Calculated properties

- AlP (F-43m) with S on 1.56% of the P sites (3.8×10²⁰ cm⁻³), periodic array of neutral dopants, at the undoped r2SCAN lattice, no spin-orbit coupling: HSE06 on r²SCAN geometries (remark: not checked against measurements) Fermi level position above the conduction band edge of the undoped host in the rigid-band approximation (RBA) at the same electron count 0.241 eV, N(EF) of the undoped host with rigid bands filled to the same electron concentration 2.6e+21 per eV per cm³
- silicon-I, substitutional selenium atom complexed with a substitutional selenium atom (SeSi–SeSi), charge +1, spin 1/2, about D3d symmetry, nucleus: Si with 4 Si at 2.35 to 2.36 Å, 4.45 Å from the atom with the most spin, mean of 6 alike: r²SCAN on HSE06 geometries (remark: probably depends on the cell's size; sensitive to the k-mesh; rough, as it's sensitive to the k-mesh; the isotropic part lacks core polarization) ²⁹Si isotropic hf coupling (Axx + Ayy + Azz)/3 -9.06 MHz, A_dip(²⁹Si) (A∥ = A_iso + 2A_dip) 0.06 MHz
- the aqueous cleavage of the Ti-O bond of TiF3-OTi(OH)3 (a cluster model of TiO2) by H3PO4, 3 further explicit waters, etchant at 1 mol/L, a path on which the metal first binds the new group: ωB97M-V/C-PCM//B3LYP-D4 (remark: this method missed its lab check; includes the metal's uptake of water; the metal may hold too few waters; forms with a further bridge, which can be much lower, were left out) ΔG of the product complex vs. separated reactants (25 °C) -30.9 kJ mol⁻¹
- Pca2_1 HfO2 (010) slab in vacuum (2 cation layers), P ∥ c, 2 H2O(ads) per face, 26 Å² cell: HSE06 on r²SCAN+rVV10 geometries (remark: not checked against measurements) E_rel w.r.t. monoclinic P21/c bulk and H2O(g) at 0 K 23.3 meV per cation
- wurtzite zinc oxide, nitrogen-for-oxygen substitution complexed with a sulfur-for-oxygen substitution (NO–SO), charge 0, spin 1/2, about Cs symmetry, nucleus: Zn with 1 N at 1.97 Å and 3 O at 2.00 Å, 1.97 Å from the atom with the most spin: HSE06 eQV_zz/h (⁶⁷Zn) -10.4 MHz, EFG asymmetry parameter η 0.70, spin-up minus spin-down electron count in the atom's Voronoi cell 0.011 electrons, site-projected net spin of s character (PAW sphere) -0.003 electrons, integrated p spin density inside the atomic PAW sphere 0.001 electrons, d-projected spin magnetization within the atom's PAW sphere 0.014 electrons
- amorphous In-Zn-O with In:Zn = 1:3, Zn atom (bonded to 3 O; 1.15 Å from the defect) at an O vacancy (charge 0; the missing O was bonded to 4 Zn; nearest metals Zn at 1.2 Å, Zn at 1.5 Å, Zn at 2.6 Å, Zn at 3.0 Å and Zn at 3.0 Å): HSE06 on r²SCAN geometries (remark: such values missed their lab check; a learned potential made the glass; it may ionize in a larger cell; includes a lasting rearrangement of the glass) nuclear quadrupole coupling constant C_Q of ⁶⁷Zn -15.3 MHz
- (0001) surface of β-Si3N4 covered with NH2 (6.0 nm⁻²) and NH (6.0 nm⁻²), reaction N-H* + SiMe(OMe)3 → N-SiMe(OMe)2* + MeOH (first ligand exchange), calculated in a cell of 1.50 square nanometers: rev-vdW-DF2//r²SCAN+rVV10 (remark: not checked against measurements) reactant adsorption energy (negative if bound) -0.61 eV, final-state energy with the by-product desorbed, referenced to the isolated reactants -0.02 eV, reaction energy from isolated reactants to adsorbed products (before desorption) -0.16 eV, desorption energy E_des of the gaseous product 0.13 eV
- cubic GaSb (gallium antimonide) in F-43m, tensile loading in the [221] direction, uniaxial stress state: HSE06 on r²SCAN geometries (remark: the same calculation in r2SCAN missed its lab check; a rough estimate, from a coarse k-mesh) ideal tensile strength (ITS) estimate at the critical strain from r2SCAN 9.91 GPa
- (101) surface of α-cristobalite SiO2 with 4.9 Q³ silanols per nm², reaction O-H* + BF3 → O-BF2* + HF (first ligand exchange), calculated in a cell of 1.63 square nanometers: transition-state theory on r²SCAN+rVV10 (remark: this method missed its lab check on barriers) base-10 logarithm of the forward reaction rate constant (s⁻¹) from the adsorbed complex at 300 °C 6.9, base-10 logarithm of the forward reaction rate constant (s⁻¹) from the adsorbed complex at 400 °C 7.7
- CH2CH(CH)O(ads) → CH2CHO(ads) + CH(ads) on Pt(111): harmonic transition-state theory on optB88-vdW//rev-vdW-DF2 (remark: the same calculation in rev-vdW-DF2 missed its lab check on barriers) log10 of the forward rate constant in s⁻¹ at 200 °C 7.7, log10 of the forward rate constant in s⁻¹ at 300 °C 8.7, log10 of the forward rate constant in s⁻¹ at 400 °C 9.5, lg(k_rev/s⁻¹) at 300 °C, site-normalised, unit coverages -3.8
- hydroxylated (001) surface of anatase TiO2 with 4.7 terminal OH groups per nm², surface Ti atom (bonded to 4 O, and to O of the adsorbate; 1.6 Å below the adsorbate-free surface's top heavy atom) beside the adsorbed product of the step OH* + HCOOH → O2CH* + H2O, θ = 0.78 nm⁻²: r²SCAN ΔSCF on r²SCAN+rVV10 geometries (remark: the real surface's full reconstruction is left out; the product may have lower forms; less sure for a transition metal in a compound) Ti 2p3/2 binding energy shift relative to the substrate peak -0.35 eV, initial-state contribution to the Ti 2p3/2 core-level shift relative to the substrate peak -0.69 eV, final-state relaxation term in BE(Ti 2p3/2) − BE(substrate Ti 2p3/2) 0.34 eV
- cubic Y2O3 in Ia-3, Hf on Y's site next to a vacancy of O, charge 0, spin 1/2, on the Y site with 6 O at a mean 2.28 Å, about C1 symmetry, nucleus: O with 4 Y at 2.24 to 2.31 Å, 4.46 Å from the atom with the most spin: r²SCAN on HSE06 geometries (remark: in a test radical the isotropic part was over 25% off the all-electron value) ¹⁷O isotropic hyperfine coupling constant -8.43 MHz, ¹⁷O dipolar hyperfine coupling T (A∥ = a_iso + 2T) -2.14 MHz
- a single Zr adatom at a close-packed step of Ag(100): transition-state theory on RPBE with r²SCAN+rVV10's prefactor (remark: the same calculation in r2SCAN+rVV10 missed its lab check on barriers; the adatom is metastable, as it's lower once it enters or rearranges the surface; functionals disagree on its spin) hopping rate per path for step descent at 25 °C 2.1e-05 s⁻¹, hopping rate per path for step descent at 100 °C 0.063 s⁻¹, hopping rate per path for step descent at 250 °C 570 s⁻¹, hopping rate per path for step descent at 400 °C 90000 s⁻¹
- rutile germanium dioxide in P42/mnm, nitrogen-for-oxygen substitution (NO), total spin moment of 1 μB in the 0 charge state and 0 μB in the -1 charge state: r²SCAN (remark: from an extrapolated curve; such barriers missed their lab check, and real ones can be far lower) classical thermal barrier for hole capture from the 1D configuration-coordinate model, starting charge state -1 0.03 eV
- transfer of one hydrogen atom from CH2CHCH2* to the surface, leaving CH2CHCH*, on Al/Ir-terminated IrAl(110) at an initial coverage of 3.9 Al* per nm², 1.02 nm² of surface per periodic cell: rev-vdW-DF2 (remark: the barrier may be too high, as the path starts above the reactants' lowest state) transition-state C–H bond length for the bond being broken 1.34 Å, transition-state imaginary-mode wavenumber with immobile slab atoms, sign dropped 867 cm^-1, net atomic Bader charges summed over the adsorbate in the transition state -1.19 e, change in forward activation energy on including zero-point energy -0.16 eV
- clean In0.5Ga0.5As(110) slab, F atom (bonded to In of the surface) of reacted SF6 (split into F3S (with no bond to the surface), F (on In), F (on As) and F (on Ga)), θ = 0.69 nm⁻²: PBEsol ΔSCF on r²SCAN+rVV10 geometries (remark: not checked against measurements; the alloy is an ordered stand-in; other products may be lower) F 1s XPS chemical shift referenced to the F atom bonded to S in the free SF6 molecule -5.63 eV
- Al(N(CH3)2)F2 adsorbed on Al-terminated Ni2Al3(10-11): optB88-vdW//rev-vdW-DF2 (remark: the same calculation in rev-vdW-DF2 missed its lab check) adsorbate binding energy (negative = attractive) -3.01 eV, formation energy relative to Al(s), CH4(g), NH3(g), HF(g) and H2(g) -4.34 eV
- an O vacancy with added 2 F near the interface of monoclinic HfO2(001) on amorphous SiO2, 5.9 Å into the monoclinic HfO2 from interface 1: r²SCAN (remark: one site in one model; shallow levels aren't counted; its depth differs with its charge) stable charge q for EF at the VBM of monoclinic HfO2 1 e, q_stable (EF at CBM of m-HfO2) 0.00 e
- Ru(EtCp)2 adsorbed on hydroxylated β-Ga2O3(010), with 5.8 terminal OH and 5.8 bridging OH per nm², not dissociated, surface concentration 0.73E14 cm-2: r²SCAN+rVV10 (remark: not checked against measurements) electronic adsorption energy ΔE_ads, exothermic negative -1.08 eV
- Ta substituting for Co at the Σ11 (113)[1-10] symmetric tilt grain boundary in fluorite CoSi2, 1.07 solute atoms per nm²: RPBE (remark: not checked against measurements) E_seg (best site, relative to the matching site in bulk CoSi2, negative if bound) -1.42 eV
- one H atom captured in an O vacancy in a-InGaSnO_x (In:Ga:Sn = 1:1:1), EF = CBM, chemical-potential references ½O2, ½H2: HSE06 (remark: a learned potential made the glass; not checked against measurements; some of its traps are shallow in r2SCAN, and may ionise in a larger cell; at some sites another trap is over 1 eV lower) std. dev. of formation energy over sites, q = -1 0.55 eV
- H-covered AlN(000-1), reaction AlCl3(g) + H* → AlCl2* + HCl(g) (exchange with a surface group; the molecule's Cl atom bonds to the surface group's H atom, and the rest of the molecule stays on the surface) at a surface N atom, 0.75 ML H (per top-layer atom), cell area 1.00 nm²: HSE06-D3(BJ)//r²SCAN+rVV10 (remark: its k-points omit Γ, so the gap may be too wide) theoretical energy gap of the unreacted thin slab including surface states 4.09 eV, E_HOMO (slab, vs. vacuum, before reaction) -4.76 eV, E_LUMO − E_vac of the slab before reaction -0.67 eV, theoretical energy gap of the reacted thin slab including surface states once any gaseous product has left 4.75 eV, vacuum-referenced highest occupied level of the reacted slab once any volatile product has desorbed -6.31 eV, E_LUMO − E_vac of the slab after reaction, with any gaseous byproduct removed -1.56 eV
- vapor-phase abstraction reaction of Si(CH3)4 with hydrogen atoms producing Si(CH2)(CH3)3 and H2: transition-state theory with Eckart tunneling on PW6B95-D3(BJ)//ωB97X-D3(BJ) log10(k∞/cm³ molecule⁻¹ s⁻¹) at 100 °C -13.7, log10(k∞/cm³ molecule⁻¹ s⁻¹) at 200 °C -12.9, log10(k∞/cm³ molecule⁻¹ s⁻¹) at 300 °C -12.3, log10(k∞/cm³ molecule⁻¹ s⁻¹) at 400 °C -11.9
- baddeleyite (zirconia), palladium-for-zirconium substitution (PdZr), total spin moment of 1 μB in the +1 charge state and 0 μB in the 0 charge state: r²SCAN (remark: the same atoms are lower as another defect; from an extrapolated curve; such values missed their lab check) Franck–Condon energy EFC in final charge state +1, from the ground-state geometry of initial charge state 0 0.71 eV, Huang–Rhys factor S for relaxation in charge state +1 from the geometry of charge state 0 18
- vitreous GeSe2, reaction Ge-Se + H2S → Ge-SH + H-Se of one molecule with one Ge-Se bond, at the transition state of one 2.38-Å bond, selected as giving a low product energy, whose attacked Ge carries 4 Se and whose leaving Se carries 2 Ge set at 81° to the bond: r²SCAN+rVV10 (remark: a learned potential made the glass) imaginary vibrational frequency with the remaining glass atoms frozen 156 cm^-1, d(Ge–Se) between the attacked and leaving atoms 3.07 Å, distance from the molecule-derived S to the attacked Ge site 2.49 Å, S–H distance (S from the molecule, H the transferred atom) 1.40 Å, Se···H distance (leaving atom to transferred atom) 2.20 Å
- InAlP2 (P-4m2) with Zn on 6.25% of the Al sites (6.8×10²⁰ cm⁻³), ordered alloy, periodic array of neutral dopants, at the undoped r2SCAN lattice, no spin-orbit coupling: LAK on r²SCAN geometries (remark: not checked against measurements) Fermi level position below the VBM in a rigid-band model of the undoped host with the same number of holes 0.201 eV, D(EF) for rigid bands of the pure host at matched hole density 7e+21 per eV per cm³
- Al(hexafluoroacetylacetonate)(CH3)2* → Al(CH3)2* + hexafluoroacetylacetonate* on Cu(111), hfac: hexafluoroacetylacetonate: harmonic transition-state theory on r²SCAN+rVV10//rev-vdW-DF2 (remark: the same calculation in rev-vdW-DF2 missed its lab check on barriers; only an estimate, as no saddle converged) log10 of the forward rate constant in s⁻¹ at 200 °C 2.6, log10 of the forward rate constant in s⁻¹ at 300 °C 4.3, log10 of the forward rate constant in s⁻¹ at 400 °C 5.5, lg(k_rev/s⁻¹) at 300 °C, site-normalised, unit coverages 11.0, log10 of the reactive uptake coefficient per gas-surface collision at T = 300 °C -6.3
- single Ga atom on S-deficient freestanding monolayer 1T-HfS2, with a closest pair of S atoms removed from the top and bottom surfaces: HSE06+rVV10 on r²SCAN+rVV10 geometries (remark: the same calculation in r2SCAN+rVV10 missed its lab check) energy at the most stable site relative to an adatom on the pristine sheet -0.29 eV
- vapor-phase oxidative addition (OA) step MoBr4 + CH4 → MoH(CH3)Br4: CCSD(T)//ωB97X-D3(BJ) (remark: the same calculation in ωB97M-V missed its lab check on transition metals' reaction enthalpies) 298 K reaction enthalpy 188.3 kJ mol⁻¹
- h-boron nitride, boron antisite on the nitrogen site complexed with a boron antisite on the nitrogen site (BN–BN), at the measured lattice, charge +1, spin 1/2, about Cs symmetry, nucleus: B with 3 N at 1.40 to 1.43 Å, 3.83 Å from the atom with the most spin: HSE06 e²qQ/h for ¹¹B 3.91 MHz, EFG asymmetry parameter η 0.04, spin-up minus spin-down electron count in the atom's Voronoi cell 0.000 electrons, site-projected net spin of s character (PAW sphere) -0.001 electrons, integrated p spin density inside the atomic PAW sphere -0.002 electrons
- TiTaN2 in I41/amd, Be on Ti's site, an ordered alloy: r²SCAN partial charge on beryllium from Bader analysis 1.74 e, magnetic moment on the Be atom 0 μB, relaxation volume ΔV_rel -1.8 Å³, d_min(Be-N) 1.75 Å
- gaseous MnOBr2, name: dibromooxomanganese: G0W0@ωB97X-D3(BJ)//ωB97X-D3(BJ) (remark: not checked against measurements) BE of occupied level 1 (levels counted from the highest, degeneracies grouped) 10.8 eV, BE of occupied level 2 (levels counted from the highest, degeneracies grouped) 10.9 eV, BE of occupied level 3 (levels counted from the highest, degeneracies grouped) 10.9 eV, BE of occupied level 4 (levels counted from the highest, degeneracies grouped) 11.0 eV, BE of occupied level 5 (levels counted from the highest, degeneracies grouped) 11.4 eV, BE of occupied level 6 (levels counted from the highest, degeneracies grouped) 11.4 eV